Mo2S3Te (Imm2) (+0.75% biaxial strain in the (010) plane) was studied in MACE-MPA-0+D3(BJ) (machine-learned potential), where its strain energy Es equals 1.825 meV atom⁻¹ and its direction-averaged in-plane stress σip (positive for tension) equals 1.944 GPa.